Task: estimate the r2SCAN meta-GGA result for a L21 Co2TaAl(111) slab.
Answer: E_vac − EF 4.54 eV

Q: What does r2SCAN meta-GGA give for a hexagonal Sr3CrN3(10-10) slab (space group P63/m) (without spin polarization)?
A: The E_vac − EF is 2.61 eV.

Task: estimate the r2SCAN meta-GGA result for an orthorhombic CaRh5As3(021) slab (space group Cmcm).
Answer: E_vac − EF 4.08 eV

Q: What does r2SCAN meta-GGA give for a rhombohedral Ag6VF12(0001) slab (space group R-3)?
A: The E_vac − EF is 6.34 eV.

Q: What does DFT (PBEsol) give for a tetragonal CaNi2Ge2(001) slab (space group I4/mmm) (another termination, nonmagnetic calculation)?
A: The E_vac − EF is 2.51 eV.

Task: estimate the r2SCAN meta-GGA result for a tetragonal LiAu7Al2(118) slab (space group I4/mmm).
Answer: E_vac − EF 4.67 eV

Q: What does r2SCAN meta-GGA give for an orthorhombic Hf3MnN(011) slab (space group Cmcm)?
A: The E_vac − EF is 3.81 eV.

Q: What does r2SCAN meta-GGA give for an orthorhombic Hf3Cr2Ga6(001) slab (space group Pmmn)?
A: The E_vac − EF is 3.94 eV.

Task: estimate the r2SCAN+rVV10 result for an orthorhombic Th2Cu2Sn(010) slab (space group Cmmm).
Answer: E_vac − EF 4.30 eV

Task: estimate the DFT-LDA result for a cubic Mo3Ir(100) slab (space group Pm-3n).
Answer: E_vac − EF 4.79 eV

Q: What does r2SCAN meta-GGA give for an orthorhombic Co3Ga2Sn2(114) slab (space group Immm)?
A: The E_vac − EF is 4.55 eV.

Q: What does r2SCAN meta-GGA give for a monoclinic Fe13Ge2(114) slab (space group C2/m)?
A: The E_vac − EF is 4.70 eV.

Task: estimate the r2SCAN meta-GGA result for an orthorhombic V3C(131) slab (space group Cmcm).
Answer: E_vac − EF 3.84 eV

Q: What does r2SCAN+rVV10 give for the (100) surface of rock-salt YP (space group Fm-3m)?
A: The E_vac − EF is 4.11 eV.

Q: What does r2SCAN meta-GGA give for the (110) surface of WMn2B4 (space group Immm)?
A: The E_vac − EF is 4.73 eV.

Task: estimate the r2SCAN meta-GGA result for a tetragonal MnCuAl2(102) slab (space group P4/mmm).
Answer: E_vac − EF 4.60 eV

Q: What does r2SCAN meta-GGA give for a trigonal HfMnSb2(01-12) slab (space group P-3m1)?
A: The E_vac − EF is 4.46 eV.

Task: estimate the r2SCAN meta-GGA result for the (10-12) surface of Ti2SnC MAX phase (space group P63/mmc).
Answer: E_vac − EF 3.39 eV

Q: What does r2SCAN meta-GGA give for a cubic MnGe(110) slab (space group P213)?
A: The E_vac − EF is 4.68 eV.

Q: What does r2SCAN meta-GGA give for a hexagonal Sc2Fe3Al(11-20) slab (space group P63/mmc)?
A: The E_vac − EF is 3.80 eV.

Q: What does r2SCAN meta-GGA give for a rhombohedral AgAu(10-11) slab (space group R-3m)?
A: The E_vac − EF is 4.66 eV.

Q: What does DFT (PBEsol) give for a hexagonal Pt2Si3(0001) slab (space group P63/mmc)?
A: The E_vac − EF is 4.36 eV.

Task: estimate the r2SCAN meta-GGA result for a monoclinic Ti4CN(001) slab (space group P21/c).
Answer: E_vac − EF 2.84 eV

Task: estimate the r2SCAN meta-GGA result for an orthorhombic TiV2C2(011) slab (space group Immm).
Answer: E_vac − EF 3.44 eV